Computed values

According to LDA, Si₂CSn (R3m) (remark: doubtful: it includes the strain energy of another functional's geometry) has a formation energy of 0.24 eV/atom.